- gaseous InCl(OH2), name: aquachloroindium: ωB97M-V without VV10//ωB97X-D3(BJ) (remark: not checked against measurements) mean static electronic polarizability 10.2 Å³
- gaseous InBr3(SMe2), name: tribromo(dimethyl sulfide)indium: ωB97M-V without VV10//ωB97X-D3(BJ) (remark: not checked against measurements) mean static electronic polarizability 22.1 Å³
- gaseous SbPhCl2, name: dichloro(phenyl)antimony: ωB97M-V without VV10//ωB97X-D3(BJ) (remark: not checked against measurements) mean static electronic polarizability 20.7 Å³
- gaseous VCp, name: (cyclopentadienyl)vanadium: ωB97M-V without VV10//ωB97X-D3(BJ) (remark: not checked against measurements) mean static electronic polarizability 24.9 Å³
- gaseous Mg(iPr)Cl, name: chloro(isopropyl)magnesium: ωB97M-V without VV10//ωB97X-D3(BJ) (remark: not checked against measurements) mean static electronic polarizability 11.8 Å³
- gaseous BiBr3, name: bismuth tribromide: ωB97M-V without VV10//ωB97X-D3(BJ) (remark: not checked against measurements) mean static electronic polarizability 16.9 Å³
- gaseous HfOF2, name: difluorooxohafnium: ωB97M-V without VV10//ωB97X-D3(BJ) (remark: not checked against measurements) mean static electronic polarizability 5.36 Å³
- gaseous Ge(OEt)4, name: tetraethoxygermane: ωB97M-V without VV10//ωB97X-D3(BJ) (remark: not checked against measurements) mean static electronic polarizability 21.1 Å³
- gaseous GaMe(SiMe3), name: methyl(trimethylsilyl)gallium: ωB97M-V without VV10//ωB97X-D3(BJ) (remark: not checked against measurements) mean static electronic polarizability 18.4 Å³
- gaseous SiCl3(OCH2CF3), name: trichloro(2,2,2-trifluoroethoxy)silane: ωB97M-V without VV10//ωB97X-D3(BJ) (remark: not checked against measurements) mean static electronic polarizability 13.9 Å³
- gaseous Nb(OH)3, name: trihydroxoniobium: ωB97M-V without VV10//ωB97X-D3(BJ) (remark: not checked against measurements; a ground state's spin is unsure) mean static electronic polarizability 9.70 Å³
- gaseous SiHEt, name: ethylhydridosilicon: ωB97M-V without VV10//ωB97X-D3(BJ) (remark: not checked against measurements) mean static electronic polarizability 8.88 Å³
- gaseous Ni(CO)2(CNMe), name: dicarbonyl(methyl isocyanide)nickel: ωB97M-V without VV10//ωB97X-D3(BJ) (remark: not checked against measurements) mean static electronic polarizability 14.4 Å³
- gaseous MoCl3Br, name: bromotrichloromolybdenum: ωB97M-V without VV10//ωB97X-D3(BJ) (remark: not checked against measurements) mean static electronic polarizability 16.5 Å³
- gaseous Mn(OAc), name: (acetato)manganese: ωB97M-V without VV10//ωB97X-D3(BJ) (remark: not checked against measurements) mean static electronic polarizability 11.4 Å³
- gaseous SO2Br, name: bromodioxosulfur: ωB97M-V without VV10//ωB97X-D3(BJ) (remark: not checked against measurements) mean static electronic polarizability 7.89 Å³
- gaseous Hf(OiPr)3, name: triisopropoxohafnium: ωB97M-V without VV10//ωB97X-D3(BJ) (remark: not checked against measurements) mean static electronic polarizability 26.8 Å³
- gaseous Ta(NtBu)Br, name: bromo(tert-butylimido)tantalum: ωB97M-V without VV10//ωB97X-D3(BJ) (remark: not checked against measurements; a ground state's spin is unsure; spin-contaminated) mean static electronic polarizability 21.0 Å³
- gaseous RhF6, name: rhodium hexafluoride: ωB97M-V without VV10//ωB97X-D3(BJ) (remark: not checked against measurements) mean static electronic polarizability 8.68 Å³
- gaseous AlCl(SH), name: chloro(sulfanyl)aluminium: ωB97M-V without VV10//ωB97X-D3(BJ) (remark: not checked against measurements) mean static electronic polarizability 10.5 Å³
- gaseous IrF(CO)3, name: tricarbonylfluoroiridium: ωB97M-V without VV10//ωB97X-D3(BJ) (remark: not checked against measurements) mean static electronic polarizability 12.1 Å³
- gaseous TaOBr2, name: dibromooxotantalum: ωB97M-V without VV10//ωB97X-D3(BJ) (remark: not checked against measurements) mean static electronic polarizability 12.6 Å³
- gaseous GeMe3(OAc), name: (acetato)trimethylgermane: ωB97M-V without VV10//ωB97X-D3(BJ) (remark: not checked against measurements) mean static electronic polarizability 14.6 Å³
- gaseous Ga(iPr)2, name: diisopropylgallium: ωB97M-V without VV10//ωB97X-D3(BJ) (remark: not checked against measurements) mean static electronic polarizability 17.7 Å³
- gaseous GeCl3(NC4H8), name: trichloro(pyrrolidino)germane: ωB97M-V without VV10//ωB97X-D3(BJ) (remark: not checked against measurements) mean static electronic polarizability 18.4 Å³
- gaseous TiCl3(NCO), name: trichloro(isocyanato)titanium: ωB97M-V without VV10//ωB97X-D3(BJ) (remark: not checked against measurements) mean static electronic polarizability 15.7 Å³
- gaseous IrClBr2, name: dibromochloroiridium: ωB97M-V without VV10//ωB97X-D3(BJ) (remark: not checked against measurements) mean static electronic polarizability 15.4 Å³
- gaseous GeCl(NH2), name: amidochlorogermanium: ωB97M-V without VV10//ωB97X-D3(BJ) (remark: not checked against measurements) mean static electronic polarizability 8.42 Å³
- gaseous TaMe4, name: tetramethyltantalum: ωB97M-V without VV10//ωB97X-D3(BJ) (remark: not checked against measurements; a structure keeps a stray imaginary mode) mean static electronic polarizability 15.1 Å³
- gaseous SiFClI, name: chlorofluoroiodosilyl radical: ωB97M-V without VV10//ωB97X-D3(BJ) (remark: not checked against measurements) mean static electronic polarizability 11.5 Å³
- gaseous InMeBr, name: bromo(methyl)indium: ωB97M-V without VV10//ωB97X-D3(BJ) (remark: not checked against measurements) mean static electronic polarizability 12.4 Å³
- gaseous LaMe2(OH), name: hydroxodimethyllanthanum: ωB97M-V without VV10//ωB97X-D3(BJ) (remark: not checked against measurements) mean static electronic polarizability 12.3 Å³